Calculations on the etch step H2O2(g) → H2O (near the surface, with no covalent bond to it) + O (on a further Si and a further Si), with the surface's Si-Si parted (the first reaction of H2O2 near the Si-Si dimer bond of (*Si)2(*SiH)SiH; biaxially strained by -2%) on Si(100)-(2×1), with one H on each dimer atom (1.14 nm² cell) with r2SCAN+rVV10 yield a change Δp in the outward component of the cell's electric dipole moment from the starting surface to the activated complex of -0.13 e Å and a shift in the cell's outward dipole moment in the adsorbed-product state, referenced to the surface before the step of 0.05 e Å.